{"compound": "tetragonal Hf2ZrGe2", "space_group": "P4/mbm", "system": "same cell size and shape as Hf2VGe2", "method": "SG4", "electronic density of states near the Fermi level (within about 0.2 eV) [states/eV per atom]": 0.707}